First-principles data

| crystal | space group | case | functional | remark | result |
|---|---|---|---|---|---|
| tin oxide SnO2 | Fd-3m | (001) surface plane, 6.7-Å-thick slab | PET-OMAD-S (machine-learned potential) | - | γ_surf 0.93 J/m² |
| tantalum tin sulfide TaSn3S8 | C2/m | freestanding sheet, 1L | rVV10 | - | average DOS within approximately ±0.2 eV of the Fermi level 0.169 states/eV per atom |
| 2H-NbSe2 | P63/mmc | Al-for-Nb substitution, 1 out of 8 | N12 | doubtful: it includes the strain energy of another functional's geometry | energy of substitution 2.60 eV |
| intermetallic IrPdCuGa | F-43m | (110) surface plane, 4.2-Å-thick slab | r2SCAN+SOC | - | E_vac − E_F 4.92 eV |
| Ag4Cu | C2/m | neutral Ag vacancy, 30-atom cell | DFT-HSE06 | - | average DOS within approximately ±0.4 eV of the Fermi level 0.233 states/eV per atom |
| Rb4AuBr3 | Cmmm | neutral Rb vacancy (next to 1 Au and 5 Br), 32-atom cell | DFT-r2SCAN | - | mean outward displacement of first-shell atoms from the defect site 0.145 Å; largest atomic shift in the host crystal 0.211 Å |
| intermetallic Cr2Pt9Cu | P4/mmm | - | DFT-PBEsol | - | average DOS within approximately ±0.4 eV of the Fermi level 1.112 states/eV per atom; spin polarization near the Fermi level 37.83 %; largest on-site spin moment 2.502 μB |
| Ir2Co2PbGeO12 | P31m | - | MACE-MPA-0 (machine-learned potential) | - | transverse sound velocity v_t of the polycrystalline aggregate 2.039 km/s; Debye temperature derived from elastic moduli 303.9 K |
| BaMg2As2 | I4/mmm | (100) surface, 8.6 Å film | DFT-PBEsol | - | conduction band minimum below the vacuum level 3.44 eV |
| CdGa6N2P5 | Imm2 | closely spaced dopants | DFT-PBEsol | doubtful: the moment doesn't fit the electron count, so bands are partly filled on this k-mesh | total magnetization of the cell 0.500 μB; largest on-site spin moment 0.075 μB |
| tungsten titanium molybdenum sulfide WTiMo2S8 | Pmm2 | - | r2SCAN+D3(BJ)-ATM+SOC | - | average DOS within approximately ±0.4 eV of the Fermi level 0.274 states/eV per atom |
| RuAg6Pd2 | Immm | - | DFT-PBEsol | - | a 4.020 Å; lattice parameter b 8.363 Å; lattice parameter c 8.470 Å; D_calc 11.21 g/cm3; avg. NN distance r_NN 2.759 Å; Pd–neighbour distance averaged over the 12 closest atoms 2.821 Å |